Calculated properties

rocksalt RbF (Fm-3m) was studied in DFT (r2SCAN), where its electron effective mass equals 0.47 m_0.
Within r²SCAN+rVV10, HfSn4S8Se2 (P3m1) is found to have an electron effective mass of 0.51 m_0.
Within r²SCAN+D3(BJ), C2N2Se (Cmce) is found to have an electron effective mass of 1.29 m_0.
C16H10HgN4S4 (C2) was studied in r²SCAN+D3(BJ) (remark: doubtful), where its electron effective mass equals 0.70 m_0.
Cd2SrF6 (C2/m) was studied in DFT (LDA), where its electron effective mass equals 0.54 m_0.
Within DFT-PBEsol, SnNiCl6 (R-3) is found to have an electron effective mass of 2.03 m_0.
HfRuBr6 (P-31m) was studied in r²SCAN+rVV10 (remark: doubtful), where its electron effective mass equals 1.49 m_0.
Within HLE16, NiTiGe half-Heusler (+1.6% [111] uniaxial strain) is found to have an electron effective mass of 0.80 m_0.
NaS (Cmce) (strained +0.75% in shear between [100] and [010]) was studied in vdW-DF-cx, where its electron effective mass equals 0.63 m_0.
Within DFT-PBEsol, InBiCu2Se4 (I-42m) is found to have an electron effective mass of 0.61 m_0.
C7H8P4Te (P21) was studied in r²SCAN+D4, where its electron effective mass equals 3.99 m_0.
Within r²SCAN+D3(BJ), InCd2SbO6 (R3) is found to have an electron effective mass of 0.19 m_0.
Within DFT-PBEsol, CdCsN3O6 (R3) (remark: doubtful) is found to have an electron effective mass of 7.52 m_0.
C22H32Te4 (P-1) was studied in HSE06+D3(BJ), where its electron effective mass equals 2.11 m_0.
Within LAK, PbCO3 (Pmmn) (fixed BaCO3 cell) (remark: doubtful) is found to have an electron effective mass of 1.10 m_0.
C6H6In2F2O4 (P-1) (at 0.5 GPa) was studied in r²SCAN+D3(BJ)-ATM, where its electron effective mass equals 0.95 m_0.
TaSrNO2 (Ima2) was studied in vdW-DF2, where its electron effective mass equals 0.49 m_0.
Nb3Bi4LiO14 (C2/c) (strained +4.5% in shear between [001] and [010]) was studied in DFT-PBEsol, where its electron effective mass equals 1.28 m_0.
Within DFT-PBEsol, Nb6Ti7Li2O30 (P3) (-4.5% [1-100] uniaxial strain) (remark: doubtful: the cell isn't fully relaxed) is found to have an electron effective mass of 2.83 m_0.
ZnSrO2 (R-3m) was studied in DFT-PBEsol, where its electron effective mass equals 0.51 m_0.
MnCa2O3 (Immm) was studied in DFT (LDA), where its electron effective mass equals 1.57 m_0.
Within AK13, CdSrRb2Sb2 (P-4m2) is found to have an electron effective mass of 0.34 m_0.
Within WC, HfO2 (P3121) is found to have an electron effective mass of 0.82 m_0.
Within hybrid DFT (HSE06), Zr3SiO8 (I-42m) is found to have an electron effective mass of 1.38 m_0.
CBr4N2S3 (Pna21) (under 3 GPa) was studied in HISS, where its electron effective mass equals 3.10 m_0.
Within MS-PBEl, CSe2 (Pa-3) (under 1.5 GPa) is found to have an electron effective mass of 1.57 m_0.
Mg2Cd5STe6 (Cm) was studied in DFT-PBEsol, where its electron effective mass equals 0.10 m_0.
Within PBEsol+D3(BJ), C2H2N6O4 (P21/c) (remark: doubtful) is found to have an electron effective mass of 9.27 m_0.
Cd2Pb4O4BrCl3 (P1) (under biaxial strain of -0.75% in the (010) plane) was studied in r²SCAN+rVV10+SOC, where its electron effective mass equals 0.50 m_0.
C6H6S6 (P21/c) (at 1.5 GPa) was studied in HISS, where its electron effective mass equals 1.29 m_0.
Zn8S6TeSe (Pm) was studied in DFT-PBEsol, where its electron effective mass equals 0.14 m_0.
GaHg2RbTe4 (I222) (fixed RbHg2InTe4 cell) was studied in rSCAN, where its electron effective mass equals 0.23 m_0.